Simulation summary

formula, case, theory, result
gaseous SeCl(NHMe)⁻, "doublet, in loosely held pieces, anion of: chloro(methylamido)selenium", ωB97X-D3(BJ), Hirshfeld charge on the Se atom -0.19 e; Hirshfeld charge on the Cl atom -0.75 e; Hirshfeld spin population on the Se atom 0.59; Hirshfeld spin population on the Cl atom 0.00
gaseous SeMe(iPr)⁺, "doublet, cation of: isopropyl(methyl)selenium", ωB97X-D3(BJ), Hirshfeld charge on the Se atom 0.52 e; Hirshfeld charge on the methyl ligand 0.20 e; Hirshfeld charge on the isopropyl ligand 0.28 e; Hirshfeld spin population on the Se atom 0.85; Hirshfeld spin population on the methyl ligand 0.08; Hirshfeld spin population on the isopropyl ligand 0.07
gaseous Se(CF3)⁻, "singlet, anion of: (trifluoromethyl)selenium", ωB97X-D3(BJ), Hirshfeld charge on the Se atom -0.62 e; Hirshfeld charge on the trifluoromethyl ligand -0.38 e
gaseous SeMeCl, name: chloro(methyl)selenium, ωB97X-D3(BJ), Hirshfeld charge on the Se atom 0.09 e; Hirshfeld charge on the methyl ligand 0.03 e; Hirshfeld charge on the Cl atom -0.11 e